Calculated properties

* L12 Ni3Pd (1 1 1) surface (Pm-3m), t_film = 8.4 Å: MEAM (force field) surface formation energy 1.50 J/m^2
* Ga3PAsSb (P3m1), (11-20) surface, 4.1 Å film: PET-OMat-S (machine-learned potential) surface formation energy 0.39 J/m^2